Q: What does HISS give for a Si vacancy with added 4 H near the interface of SiO2 on the polar faces of 4H-SiC (3.2 Å deep in 4H-SiC, interface 1, Si-face (0001) 4H-SiC/SiO2) (remark: one site in one model; the defect moves or rebonds away from this site; not checked against measurements)?
A: The E_bind(4 H) referenced to free atoms, positive for binding, q = 0 for both initial and final states is 17.05 eV, the binding energy (positive if bound) relative to 4 free H atoms (Fermi level at the VBM of 4H-SiC) is 13.00 eV and the binding energy (positive if bound) relative to 4 free H atoms (Fermi level at mid-gap of 4H-SiC) is 16.16 eV.

Task: estimate the r²SCAN result for a Si vacancy with added 4 H near the interface of SiO2 on Si(001) (model 3) (depth in Si = 3.4 Å, relative to interface 1) (remark: one site in one model; includes a wider rearrangement of the stack; not checked against measurements).
Answer: binding energy (positive if bound) relative to 4 free H atoms (Fermi level at the CBM of Si) 11.93 eV